Q: What does r2SCAN give for diffusion of Sb along the fcc Rh Σ5 (210)[001] symmetric tilt GB (remark: this method missed its lab check)?
A: The E_seg relative to the most stable bulk Rh site (negative = bound) is -0.76 eV.

Task: estimate the r2SCAN result for Ga diffusion along the coincidence interface of Rh(111) with O-terminated α-quartz SiO2(0001) (matched at 13:4 surface cells, rotated by 13.9°, SiO2 strained by -1.5% and -1.5%) (remark: this method missed its lab check; an idealized interface).
Answer: E_seg relative to the most stable bulk Rh site (negative = bound) -0.67 eV